1. rhombohedral Sb (R-3m), biaxial ε_∥ = -0.5%, (11-20) plane: r²SCAN a 4.327 angstrom, c 11.56 angstrom, ρ_calc 6.449 g/cm³, average distance from each atom to its closest neighbor 2.914 angstrom, min. Sb–1NN distance 2.914 angstrom, distance from antimony to the furthest atom in its first coordination sphere 2.922 angstrom; vs experiment: unstrained Sb (hexagonal axes, R-3m): a = 4.296, c = 11.24 Å (x-ray diffraction); unstrained Sb (α, R-3m): density = 6.68 g/cm³